{"formula": "HgNaF₃", "sg": "P4₂/mmc", "xc": "r²SCAN", "volume [Å³/atom]": 20.4}
{"formula": "ordered Mg₀.₅Zn₀.₅Al", "sg": "Cmcm", "xc": "GGA-PBEsol", "volume [Å³/atom]": 17.4}
{"formula": "Tl₅Ca₃", "sg": "Cmcm", "xc": "r2SCAN+rVV10", "volume [Å³/atom]": 27.9}
{"formula": "Be₂PdFe", "sg": "I4/mmm", "xc": "r²SCAN", "volume [Å³/atom]": 10.6}
{"formula": "Bi₂Pd₂Ba₃S", "sg": "Cmcm", "xc": "r²SCAN", "volume [Å³/atom]": 31.8}
{"formula": "Au₄Hf", "sg": "P2₁/m", "xc": "r²SCAN", "volume [Å³/atom]": 17.8}
{"formula": "AgBrF", "sg": "P4/mmm", "xc": "optB86b-vdW", "volume [Å³/atom]": 20.9}
{"formula": "TlLiC₄O₄", "sg": "I-4", "xc": "r²SCAN", "volume [Å³/atom]": 14.3}
{"formula": "Zr₂CBr₂ MXene", "xc": "rev-vdW-DF2", "volume [Å³/atom]": 20.0}
{"formula": "Cd₃SiO₅", "sg": "P-43m", "xc": "r²SCAN", "volume [Å³/atom]": 12.9}
{"formula": "Cu₃Ta₄", "sg": "P6/mmm", "case": "no spin", "xc": "r²SCAN", "volume [Å³/atom]": 15.1}
{"formula": "Mg₆GeN₂S", "sg": "P4/mmm", "xc": "HSE", "volume [Å³/atom]": 14.8}
{"formula": "AgLi₃H₂", "sg": "P-3m1", "xc": "vdW-DF3-opt2", "volume [Å³/atom]": 10.8}
{"formula": "Sn₂YbCa", "sg": "P4/mmm", "xc": "r²SCAN", "volume [Å³/atom]": 27.1}
{"formula": "PdLi₂As₂", "sg": "I4₁/amd", "xc": "r²SCAN", "volume [Å³/atom]": 16.1}
{"formula": "AgBa₂LiO₄", "sg": "I4/mmm", "xc": "r2SCAN+rVV10", "volume [Å³/atom]": 15.8}